First-principles data

We ran PBE0 on the B_i^0 defect in Cu2Sr5O8 (#139) (45-atom simulation cell) (remark: doubtful) and found that its calculated largest energy gap near the Fermi level is 1.008 eV and its net spin magnetic moment per cell is 1 μ_B.
When AlGa3Y4 (#25) is calculated with r2SCAN meta-GGA, the unit cell dimension a is 4.079 Å, the b lattice parameter is 4.361 Å and the unit cell dimension c is 10.91 Å.
When the Al_Ge defect (site 1 of 2) in LaGe2TaO8 (#82) (1 in every 4 substituted) is calculated with r²SCAN+rVV10, the net spin magnetic moment per cell is 0.998 μ_B and the maximum spin magnetic moment on a single atom is 0.236 μ_B.
We ran HSE06 hybrid DFT on the (11-20) surface of ZrTiPt2Si2 (R3m) (6.3 Å film) (remark: doubtful: it includes the strain energy of another functional's geometry) and found that its surface energy per unit area is 2.26 J m-2.
We ran GGA-PBEsol on the Ag_Cu defect (site 2 of 5) in AlCu7Y2 (#115) (1 in every 28 substituted) and found that its electronic density of states near the Fermi level (within about 0.4 eV) is 0.523 states/eV per atom.
When the As_i^0 defect in GaIn3As4 (#115) (32-atom simulation cell) is calculated with r²SCAN+D4 (remark: doubtful: the moment doesn't fit the electron count, so bands are partly filled on this k-mesh), the net spin magnetic moment per cell is 0.706 μ_B and the maximum spin magnetic moment on a single atom is 0.133 μ_B.
We ran r²SCAN+rVV10 on Zr2Ni2Ag (P4/mbm) (remark: doubtful: it includes the strain energy of another functional's geometry) and found that its formation enthalpy is -0.37 eV per atom.
We ran PET-MAD-S 1.6 (machine-learned potential) on Se substituting for At (22-fold site) in BaH2At (Cm) (1 in 8) (remark: doubtful) and found that its ΔE_sub is 0.82 eV.
We ran r2SCAN meta-GGA on Al2NiRu2 (#107) and found that its unit cell dimension a is 2.955 Å, its unit cell dimension c is 14.64 Å, its density ρ is 8.177 g/cm^3, its mean distance to the closest neighbouring atom is 2.534 Å and its shortest interatomic distance is 2.499 Å.
When the Nb_Zn defect (site 4 of 5) in 15R-ZnS (#160) (doped with 6.67% niobium) is calculated with r2SCAN meta-GGA (remark: doubtful: two programs disagree under PBEsol), the maximum spin magnetic moment on a single atom is 1.853 μ_B.
We ran PET-MAD-S 1.6 (machine-learned potential) on a neutral In vacancy in Mg3Au2In (Pmc21) (24-atom cell, from the pure elements) and found that its formation enthalpy is 0.65 eV.
We ran HSE06 hybrid DFT on a Nb5Ta4(10-10) slab (#164) (8.0 Å slab) and found that its work function φ is 3.84 eV.
We ran PET-MAD-S 1.6 (machine-learned potential) on the V_S^0 defect (site 4 of 4) in Pt4S4Se3Te (#156) (36-atom host supercell, chemical potentials taken from the elemental phases) (remark: doubtful: it includes the strain energy of another functional's geometry) and found that its formation enthalpy is 1.99 eV.
We ran r2SCAN meta-GGA on the Sb_Ge defect in stannite-type ZnCu2GeSe4 (1 in every 4 substituted) and found that its ΔE_sub is 1.02 eV.
We ran r2SCAN meta-GGA on Cs substituting for Ba (site 3 of 3) in Ba4Nb2O9 (P63/m) (1 in 8) and found that its net spin magnetic moment per cell is 1 μ_B and its maximum spin magnetic moment on a single atom is 0.285 μ_B.
We ran r2SCAN meta-GGA on a (0001)-oriented slab of Al3Cr (roughly 9 Å in thickness, outermost Al sites occupied by In) (remark: doubtful) and found that its work function φ is 3.96 eV.